DFT results

When the (210) facet of Li2O (lithium oxide) [Pn-3m, #224] is calculated with r2SCAN (remark: perhaps lowered by a distortion), the γ_surf is 0.05 J/m2.